Simulation summary

Cu2TiN2 (space group P-3m1, no. 164) was studied in RPA@r2SCAN, where its ΔEf equals -0.37 eV per atom.
Ag2SnSiTe4 (space group P1, no. 1) (+1.5% uniaxial deformation along [010]) was studied in HSE06, where its calculated direct gap Eg,dir equals 0.771 eV.
NbPt3 (space group Pm-3m) (+1.5% uniaxial strain along [001], other dimensions held) was studied in SOGGA, where its density of states within about 0.2 eV of the Fermi energy equals 1.349 states/eV per atom, its Fermi velocity averaged over the Fermi surface equals 2.526 10⁵ m/s, its energy relative to the unstrained structure equals 3.969 meV atom⁻¹ and its σ_uniaxial (tensile > 0) equals 5.734 GPa.
Within r2SCAN+D3(BJ), In5BiS9 (space group Cm, no. 8) is found to have an electron band mass of 0.52 m_e.
Within r2SCAN, Ba2TcSe4 (space group I4/mmm) (+2.4% biaxial strain in the (100) plane, other dimensions held) is found to have a mean nearest-neighbour distance of 2.784 angstrom, a shortest bond length from Tc to its first coordination sphere of 2.423 angstrom and a longest Tc bond length in the first coordination shell of 2.751 angstrom.
Within PBEsol, CaPbP2O8 (space group C2/c, no. 15) is found to have a directionally averaged hole effective mass (harmonic mean) of 1.888 m_e and a median photon energy hν for optical transitions of 8.671 eV.
VWFe4 (space group F-43m, no. 216) was studied in PET-OMat-S (machine-learned potential) (remark: without LO-TO splitting), where its highest optical phonon frequency at Γ equals 390 cm-1.
Within MACE-MPA-0 (machine-learned potential), SrCd5P4 (space group P-3m1, no. 164) is found to have an atomic volume of 23.4 Å³ per atom.
Within HSE06, HfTiZr4Ga4 (space group P4/m, no. 83) is found to have a calculated band-gap energy of 0.00 eV.
Within PBEsol, TaCo2Al (space group Fm-3m, no. 225) (+2% isotropic strain within the (110) plane) is found to have an orbital magnetic moment μL of the most magnetic species of 0.055 Bohr magnetons and an average in-plane stress (σxx + σyy)/2 (tensile > 0) of 7.492 GPa.
LaBi2O4I (space group P4/mmm) was studied in PBEsol, where its bulk modulus B0 equals 67 GPa.
Within PET-OMat-S (machine-learned potential), Ta3Pd (space group Cmmm, no. 65) is found to have a ΔEf of -0.18 eV per atom.
HfPdCu (space group I4mm, no. 107) (-1% isotropic strain within the (110) plane) was studied in HSE06, where its density of states within about 0.2 eV of the Fermi energy equals 0.282 states/eV per atom, its Fermi velocity averaged over the Fermi surface equals 6.593 10⁵ m/s, its energy relative to the unstrained structure equals 3.617 meV atom⁻¹ and its average in-plane stress (σxx + σyy)/2 (tensile > 0) equals -3.730 GPa.
Ba2BiTaO6 (space group R-3, no. 148) (4 GPa) was studied in PET-OMAD-S (machine-learned potential), where its atomic volume equals 15.1 Å³ per atom.
Within MACE-MPA-0 (machine-learned potential), TiGe2O6 (space group P-31m, no. 162) is found to have an atomic volume of 9.9 Å³ per atom.
Cs3TlF4 (space group R3m) was studied in r2SCAN, where its atomic volume equals 26.3 Å³ per atom.
Within SevenNet-l3i5 (machine-learned potential), FeCo3Ge (space group Cmcm, no. 63) (2 GPa) is found to have an atomic volume of 11.4 Å³ per atom.
La2IrIn8 (space group P4/mmm, no. 123) (uniaxial [110] strain of +2%, laterally clamped) was studied in r2SCAN, where its density of states within about 0.4 eV of the Fermi energy equals 0.390 states/eV per atom, its energy relative to the unstrained structure equals 3.546 meV atom⁻¹ and its σ_uniaxial (tensile > 0) equals 2.132 GPa.
Within HSE06, Ga5N3Se3 (space group Pmm2, no. 25) is found to have a calculated band-gap energy of 0.00 eV.
Within LDA, C7H3IN4 (space group P21) (at 4.5 GPa) is found to have a directionally averaged hole effective mass (harmonic mean) of 0.918 m_e.
CCl4 (space group C2/c) (at 8 GPa) was studied in HSE06+D3, where its unit cell dimension a equals 9.634 angstrom, its unit-cell edge length b equals 4.646 angstrom, its lattice constant c equals 9.134 angstrom, its mass per unit volume equals 2.831 g cm⁻³, its mean nearest-neighbour distance equals 1.741 angstrom and its average distance from the Cl site to its first coordination shell equals 1.741 angstrom.
La2RuAlO6 (space group R-3, no. 148) was studied in MACE-MPA-0 (machine-learned potential), where its ΔEf equals -2.83 eV per atom.
Zr3Ti3Pb2 (space group P-6m2, no. 187) was studied in MACE-MPA-0 (machine-learned potential), where its atomic volume equals 20.8 Å³ per atom.
Within LDA, Sc3TaCo4 (space group P4/mmm) (+2% biaxial strain in the (001) plane, other dimensions held) is found to have a calculated band-gap energy of 0.00 eV.